1. double perovskite Sr2LaBiO6: HSE06 calculated E_g (direct) 3.87 eV
2. Ba(AsF6)(BF4) (Pnma), (100) surface: r²SCAN E_surf 0.3 J/m2
3. W (Im-3m), (110) surface: r²SCAN F adsorption energy (r2SCAN) -1.209 eV
4. Ti2Si (101) (I4/mcm): the study of adsorption in BEEF-vdW (on RPBE's structures) Bayesian error estimate σ for the adsorption energy of hydrogen (BEEF-vdW) 0.08 eV, Bayesian error estimate σ for the adsorption energy of sulfur (BEEF-vdW) 0.20 eV, Bayesian error estimate (BEEF-vdW) for the difference in hydrogen and sulfur adsorption energies 0.20 eV
5. ScNiIn (P-62m): r²SCAN magnetization M 0.0 μB per atom
6. Tl2TiO3 (Pnma), v_O× defect, O-rich growth conditions: r²SCAN+rVV10 formation energy 4.6 eV
7. Mg3Ga2Ge3 (Pnma), (111) surface: r²SCAN E_surf 0.7 J/m2
8. CuZr32Te31 (Cm): r²SCAN heat of formation -1.0 eV per atom
9. BaNd2S4 (I-42d), P on S's site: r²SCAN+rVV10, against HSE06's band edges (remark: 4f levels left out) donor transition level below the conduction band minimum 1.39 eV, dopant acceptor level above the VBM 1.37 eV, depth of the defect's deepest level from the nearer band edge 1.37 eV
10. Zr3Ti2Ga3 (P63/mcm), (10-11) surface: r²SCAN work function Φ 3.6 eV
11. Ag2HgSnTe4 (001) (I-42m): the study of adsorption in HSE06 (starting from r²SCAN+rVV10's structures) HSE06 adsorption energy of CO -0.02 eV
12. double perovskite Ba2MnMoO6 (Fm-3m), (110) surface: r²SCAN E_surf 0.9 J/m2
13. Sc4C2Se (R-3m): r²SCAN bulk modulus B 93 GPa
14. Mg4CdSe5 (11-20) (P3m1): the study of adsorption in HSE06 (starting from r²SCAN+rVV10's structures) HSE06 adsorption energy of CO -0.39 eV
15. Nb3Se2 (I4/mmm): rev-vdW-DF2 V/N 19 A^3/atom
16. Mg15Hf48BiN16 (Fmm2): r²SCAN theoretical density 10.94 g/cm3, E_hull (compound itself excluded from the hull) 101 meV/atom, cohesive energy of the solid 5.87 eV per atom, DOS at the Fermi level 0.55 per eV per atom
17. LiV72Ge23N24 (Fmm2): r²SCAN (remark: the magnetic order is undecided) max. atomic moment 0.73 μ_B, magnetic polarization J 0.01 T, absolute spin polarisation at the Fermi level 2 %
18. CaMnTi2O6 (R3): r²SCAN+U max. atomic moment 4.17 μ_B, magnetic polarization J 0.00 T, energy gain of the FM state over the most stable alternative spin configuration -2 meV per magnetic atom
19. (NO2)2(S3O10) (Cc): r²SCAN+rVV10 theoretical density 2.32 g/cm3, E_hull (compound itself excluded from the hull) -44 meV/atom, cohesive energy of the solid 3.95 eV per atom
20. LaPt2B (11-20) (P6_222): r²SCAN E_surf 1.3 J/m2
21. W2AlSi3 (P4mm): r²SCAN+rVV10 heat of formation -0.3 eV per atom
22. BaGeTeO6 (P312), (0001) surface: r²SCAN H2O adsorption energy -1.12 eV
23. Sc4Rh3Cu (P4/mmm): r²SCAN magnetization M 0.0 μB per atom
24. CuGe2As3 (001) (Cc): r²SCAN (remark: on the As side of (001), next to As) H2 dissociation barrier starting from the gas-phase molecule at the r2SCAN level 0.45 eV, H2 dissociated-state energy with the fragments next to each other (r2SCAN meta-GGA) -1.03 eV, r²SCAN transition state energy for dissociative chemisorption of H2 0.45 eV